Calculated properties

formula; symmetry; system; theory; vacuum work function [eV]
marcasite-type ruthenium diantimonide (010) surface; -; 16.7-Å-thick slab; PBEsol; 4.70
C54 titanium digermanide (100) surface; Fddd; 8.7-Å-thick slab; r2SCAN; 4.03
β-antimony dioxide (001) surface; C2/c; 6.5-Å-thick slab; r2SCAN; 5.06
S4SnTi; P2/m; two-dimensional (2D) nanosheet, 2-layer slab; vdW-DF-cx; 6.44
Hf3N4Zr (010) surface; C2/m; 4.8-Å-thick slab; r2SCAN; 3.55
WC-type molybdenum monophosphide (11-20) surface; -; 6.4-Å-thick slab; vdW-DF-C09; 4.59
AlCoCuTi (110) surface; Pmm2; 4.4-Å-thick slab; r2SCAN; 4.58
AlN5Sc4 (100) surface; C2/m; 4.5-Å-thick slab; PBE; 3.50